Computed values

Compound	Symmetry	System	Functional	Result
Sr4Au2O	#139	Mössbauer signal from 197Au nuclei	r2SCAN meta-GGA	quadrupole splitting ΔEQ of Au 1.35 mm/s; EFG tensor eigenvalue Vzz for Au 12.7 ×10²¹ V/m²; Au quadrupolar asymmetry parameter ηQ 0.00
LaAuSn2	#11	Mössbauer signal from 197Au nuclei	r2SCAN meta-GGA	quadrupole splitting ΔEQ of Au -1.86 mm/s; EFG tensor eigenvalue Vzz for Au -17.2 ×10²¹ V/m²; Au quadrupolar asymmetry parameter ηQ 0.35
Sc5IrBi2	#62	Mössbauer signal from 193Ir nuclei	r2SCAN meta-GGA	quadrupole splitting ΔEQ of Ir 2.40 mm/s; EFG tensor eigenvalue Vzz for Ir 13.6 ×10²¹ V/m²; Ir quadrupolar asymmetry parameter ηQ 0.96
Ir2InAl	#123	Mössbauer signal from 193Ir nuclei	r2SCAN meta-GGA	quadrupole splitting ΔEQ of Ir 1.64 mm/s; EFG tensor eigenvalue Vzz for Ir 10.6 ×10²¹ V/m²; Ir quadrupolar asymmetry parameter ηQ 0.00
BaCuIrO6	#5	Mössbauer signal from 193Ir nuclei	r2SCAN meta-GGA	quadrupole splitting ΔEQ of Ir 4.46 mm/s; EFG tensor eigenvalue Vzz for Ir 28.3 ×10²¹ V/m²; Ir quadrupolar asymmetry parameter ηQ 0.37
V2IrSi2	P4/mbm	193Ir Mössbauer spectrum	r2SCAN meta-GGA	quadrupole splitting ΔEQ of Ir 1.19 mm/s; EFG tensor eigenvalue Vzz for Ir 7.71 ×10²¹ V/m²; Ir quadrupolar asymmetry parameter ηQ 0.00
Mn3IrGe	#198	Mössbauer signal from 193Ir nuclei	r2SCAN meta-GGA	quadrupole splitting ΔEQ of Ir 1.19 mm/s; EFG tensor eigenvalue Vzz for Ir 6.81 ×10²¹ V/m²; Ir quadrupolar asymmetry parameter ηQ 0.93
Cs2NiIrO6	P-3m1	193Ir Mössbauer spectrum	r2SCAN meta-GGA	quadrupole splitting ΔEQ of Ir -1.31 mm/s; EFG tensor eigenvalue Vzz for Ir -8.49 ×10²¹ V/m²; Ir quadrupolar asymmetry parameter ηQ 0.00
ScPd4Au4	#139	Mössbauer signal from 197Au nuclei	r2SCAN meta-GGA	quadrupole splitting ΔEQ of Au -1.18 mm/s; EFG tensor eigenvalue Vzz for Au -11.1 ×10²¹ V/m²; Au quadrupolar asymmetry parameter ηQ 0.12
Y3RhAu	#2	Mössbauer signal from 197Au nuclei	r2SCAN meta-GGA	quadrupole splitting ΔEQ of Au -0.75 mm/s; EFG tensor eigenvalue Vzz for Au -6.59 ×10²¹ V/m²; Au quadrupolar asymmetry parameter ηQ 0.69
Cu5AuGe	#65	Mössbauer signal from 197Au nuclei	r2SCAN meta-GGA	quadrupole splitting ΔEQ of Au 2.45 mm/s; EFG tensor eigenvalue Vzz for Au 22.6 ×10²¹ V/m²; Au quadrupolar asymmetry parameter ηQ 0.35
K2Au2PaTe4	#12	Mössbauer signal from 197Au nuclei	r²SCAN+rVV10	quadrupole splitting ΔEQ of Au 4.50 mm/s; EFG tensor eigenvalue Vzz for Au 41.9 ×10²¹ V/m²; Au quadrupolar asymmetry parameter ηQ 0.28